DFT results

compound & symmetry & functional & E_surf [J/m²] \\
\hline
monoclinic manganese aluminum nitride MnAl3N4(310) surface & Pm, #6 & r²SCAN & 2.16 \\
hexagonal scandium manganese silicide ScMnSi(10-10) surface & P-62m, #189 & r²SCAN & 1.83 \\